Task: estimate the PET-OMAD-S (machine-learned potential) result for GaAlNAs [P3m1].
Answer: heat of formation -0.27 eV/atom

Q: What does MACE-MPA-0 (machine-learned potential) give for Mg3Zn2CdO6 [Pm]?
A: The heat of formation is -2.07 eV/atom.